Simulation summary

Crystal; System; Theory; Remark; Shortest N–Ti bond length [Å]; Longest N–Ti bond [Å]; Bond length between surface N and adsorbate Mo [Å]
pristine TiN(100); "surface N atom (bonded to 5 Ti, and to Mo of the adsorbate; level with the adsorbate-free surface's top heavy atom) beside the adsorbed product of the step MoO2Cl2 → MoO2Cl* + Cl*, coverage 0.86 per nm²"; r²SCAN+rVV10; the product may have lower forms; 2.08; 2.25; 2.08